Simulation summary

Crystal, Symmetry, Theory, Computed lowest direct bandgap [eV]
LiAu7O4, C2/m, PBEsol, 0.437